[MACE-MPA-0 (machine-learned potential)] Ti2CrZn intermetallic [P4/mmm, No. 123]: ΔEf = -0.1 eV per atom
[PBEsol] Ca4RhAg3 intermetallic [R-3m, No. 166]: ΔEf = -0.3 eV per atom